With HSE, we obtain for SmZnAsO (P4/nmm) a volume of 18.0 Å³/atom. With r²SCAN, we obtain for the ordered Ge₀.₈₇₅Si₀.₁₂₅(111) surface (P4̄3m) (remark: may be polar) a surface energy of 1.33 J/m2. Calculations on Mn10AlSi9N20 (P1) with r²SCAN yield a bulk modulus of 192 GPa. With r²SCAN, we obtain for wurtzite CdTe (P63mc) an electronic permittivity by r2SCAN of 7.28. Experiment gives CdTe (cubic, F-43m) an electronic permittivity of 7.2. With r²SCAN, we obtain for the Be₃Cu(022̄1) surface (R3m) a surface energy of 2.44 J/m2. With r²SCAN, we obtain for FeB-type BTi a shear modulus of 202 GPa and a Young's modulus of 462 GPa. In experiments on BTi (Pnma), the Young's modulus is 467 GPa (whisker). Calculations on N₈Y₅Zr₃ (R3̄m) with r2SCAN+rVV10 yield a bulk modulus of 208 GPa. With r2SCAN with the RPA's correction, we obtain for the neutral V_B defect in B₄Ta₃ (Immm) an energy of a vacancy of the most electronegative element with the RPA's correction of 0.88 eV. Calculations on Al₁₀Ca₂Ga₄O₃₂Sr₁₀Te (I4̄) with r²SCAN yield a density of 3.76 g/cm³, an energy above competing phases of 16 meV/atom and a cohesive energy of 5.80 eV/atom. Calculations on alpha-Fe₂O₃ with r²SCAN yield an energy of formation of -1.69 eV/atom. Experiment gives it a formation enthalpy of -196.5 kcal/mol, or -1.704 eV/atom (hematite, 298 K). With r2SCAN+rVV10, we obtain for Sc2CI (P63/mmc) an energy of formation of -0.93 eV/atom. Calculations on CuRh₃ (P4/nmm) with r²SCAN yield a volume of 13.2 Å³/atom. With r2SCAN+rVV10, we obtain for CsH (Pm-3m) a density of 4.17 g/cm³, an energy above competing phases of -80 meV/atom and a cohesive energy of 1.86 eV/atom. As measured, CsH (B1, Fm-3m) has a density of 3.4 g/cm³. As measured, CsH (Fm-3m) has a cohesive energy of 82 kcal/mol, or 1.78 eV per atom. Calculations on the neutral V_Se defect in Cs₂Pd₃Se₄ (Fmmm) (μ_Se at the Se-rich limit) with r²SCAN yield a defect formation energy of 2.37 eV. With r2SCAN+rVV10, we obtain for the neutral V_Se defect in AlLiSb₂Se₂Sr₃ (P2/m) a change of the net moment by a vacancy of 0.00 μB. With r2SCAN+rVV10, we obtain for the B₄Mo(101̄0) surface (P6₃/mmc) a work function of 5.36 eV. With r2SCAN+D4, we obtain for O₁₂STe₃ (P1̄) a bulk modulus of 54 GPa. With r2SCAN+rVV10, we obtain for CH3NH3TlGe2Cl5F (P1) a volume of 17.4 Å³/atom. With r²SCAN, we obtain for GeRh₃Tm₂ (R3̄m) (remark: 4f levels left out) a computed band gap of 0.00 eV. With r²SCAN, we obtain for Ge₂MoNbSb₂ (Pmma) a density of 8.56 g/cm³, an energy above competing phases of 70 meV/atom, a cohesive energy of 4.32 eV/atom and a states at Fermi level of 0.44 per eV per atom. With r²SCAN, we obtain for the Hᵢ defect in LaNi₈PrRu₂ (Pmma) (remark: 4f moments left out) a net moment lost on adding one H atom of 1.50 μB. Calculations on S₃₆SbTi₂₀ (P3̄m1) with r²SCAN yield a bulk modulus of 43 GPa. With r2SCAN+rVV10, we obtain for Cs₃I₄In (Im3̄m) an electrons' distance to the next band at their edge of 1.18 eV, a holes' least distance to the next band, among the states near their edge of 0.24 eV, a hole mass in the lightest direction of 1.16 mₑ, a hole mass in the heaviest direction of 1.16 mₑ, a distance from the holes' edge to the other spin's of 0.00 eV and a holes' distance to the next band at their edge of 0.92 eV. With r²SCAN, we obtain for Al₇Hf₂Ta₄ (R3̄m) a computed band gap of 0.00 eV. With r2SCAN+rVV10, we obtain for C₃Sc₃Ta (I4₁32) a volume of 13.8 Å³/atom. With r2SCAN+U+rVV10, we obtain for Al₇Cr₃Te₁₄ (P3̄) an energy of formation of -0.45 eV/atom. Calculations on the Be₃SiW₂(112̄0) surface (P6₃/mmc) with r²SCAN yield a surface energy of 2.65 J/m2. With r2SCAN+rVV10, we obtain for Br₁₂Hf₂SiZr₄ (P1̄) a net moment of 0.00 μB/atom. With r2SCAN+rVV10, we obtain for the InSbSe₃(0001) surface (P321) a surface energy of 0.11 J/m2. With r²SCAN, we obtain for ScZr3C2 (P-3m1) (remark: the magnetic order is undecided) a largest atomic moment of 0.55 μB, a magnetisation of 0.08 T and a size of the spin polarisation at Fermi level of 21 %. With r2SCAN+rVV10, we obtain for SbScSe₄Tl₂ (R3̄m) an energy of formation of -0.91 eV/atom. Calculations on Co₄KNa₃Ni₈O₁₆ (Cmmm) with r2SCAN+U+rVV10 yield a bulk modulus of 188 GPa.